Computed values

compound, space group, system, method, remark, result
Pt2S2SeTe, #10, "neutral antisite S on the Te sublattice, 24-atom simulation cell", r2SCAN+rVV10, -, density of states within about 0.4 eV of the Fermi level 0.122 states/eV per atom
Au5Ag5Al2, #12, -, r2SCAN+rVV10, -, density of states within about 0.4 eV of the Fermi level 0.259 states/eV per atom
SrPtGa3, #107, "Au substitutional on Pt, 1 in every 5 substituted", PBEsol, -, density of states within about 0.4 eV of the Fermi level 0.415 states/eV per atom
MnCoFe6Pd2Ni2, #6, -, OFR2, -, density of states within about 0.4 eV of the Fermi level 0.974 states/eV per atom; spin polarisation near the Fermi level -32.56 %; largest spin moment on one atom 2.774 μB
D019 WIr3, #194, "Ni substitutional on W, 1 in every 6 substituted", OFR2, -, density of states within about 0.4 eV of the Fermi level 0.665 states/eV per atom; spin polarisation near the Fermi level -9.29 %; net spin moment of the cell 1.55 μB; largest spin moment on one atom 0.783 μB
Ni2Cu3In5, #8, -, LDA, -, density of states within about 0.4 eV of the Fermi level 0.344 states/eV per atom
MgZr5In6, P-1, "Sc substituting for Zr (next to 8 In, 1 Mg and 3 Zr), 1 in 10", r2SCAN+SOC, -, density of states within about 0.4 eV of the Fermi level 0.550 states/eV per atom
Sc4AgZn2In, R-3m, "Mg substituting for Zn, 1 in 8", HSE06, -, density of states within about 0.4 eV of the Fermi level 0.544 states/eV per atom
Cu4TeSeS2, #1, -, PBEsol, -, density of states within about 0.4 eV of the Fermi level 0.248 states/eV per atom; energy of mixing from Cu2TeS and Cu2SeS in the Cmc21 structure 0.048 meV/atom
Sc4IrNi2Zn, #166, "neutral antisite Zn on the Ir sublattice, 32-atom simulation cell", rMS-RPBEl, -, density of states within about 0.4 eV of the Fermi level 0.642 states/eV per atom
PdZn7, #225, "neutral antisite Pd on the Zn sublattice (next to 2 Pd and 10 Zn), 32-atom simulation cell", HSEsol, -, density of states within about 0.4 eV of the Fermi level 0.193 states/eV per atom
Nb6RuAu, #200, "Cu substitutional on Ru, 1 in every 4 substituted", HISS, -, density of states within about 0.4 eV of the Fermi level 0.677 states/eV per atom
Ti3VIn2, #38, -, r²SCAN, doubtful, density of states within about 0.4 eV of the Fermi level 0.673 states/eV per atom; spin polarisation near the Fermi level 4.77 %; shear modulus (Hill average) 36.72 GPa; Young's modulus (Hill average) 98.63 GPa; largest spin moment on one atom 2.105 μB; energy of mixing from V2In and Ti2In in the I4/mmm structure -17.20 meV/atom
WP2, #12, "Ag substitutional on W, 6.25% Ag-doped", HSE06, -, density of states within about 0.4 eV of the Fermi level 0.208 states/eV per atom
Ge3Si7C2, Cm, -, LDA, -, density of states within about 0.4 eV of the Fermi level 0.077 states/eV per atom
Zr8Si, #139, -, r²SCAN, -, density of states within about 0.4 eV of the Fermi level 1.064 states/eV per atom
kingstonite (Rh3S4), C2/m, -, r²SCAN, -, density of states within about 0.4 eV of the Fermi level 0.254 states/eV per atom
Pd9Al2Bi, #123, "neutral vacancy on the Al sublattice, 48-atom simulation cell", HSE06, -, density of states within about 0.4 eV of the Fermi level 0.397 states/eV per atom
Nb4C2SiGe, #187, "O substitutional on C, 1 in every 8 substituted", r²SCAN, -, density of states within about 0.4 eV of the Fermi level 0.372 states/eV per atom
ZrNbMoIr, #216, -, r2SCAN+SOC, -, density of states within about 0.4 eV of the Fermi level 0.412 states/eV per atom
CuInGe2O6, #146, "Al substitutional on Ge (site 1 of 2), 1 in every 8 substituted", r²SCAN, -, density of states within about 0.4 eV of the Fermi level 0.663 states/eV per atom
PaP2, #129, "neutral vacancy on the P sublattice (8-fold site), 24-atom simulation cell", HSE06, -, density of states within about 0.4 eV of the Fermi level 0.459 states/eV per atom
Rh2Zn4GeSi, #187, "Au substitutional on Rh (next to 3 Ge and 8 Zn), 1 in every 8 substituted", HSE06, -, density of states within about 0.4 eV of the Fermi level 0.139 states/eV per atom
Ag7HgAl4, #1, near pair, OFR2, -, density of states within about 0.4 eV of the Fermi level 0.263 states/eV per atom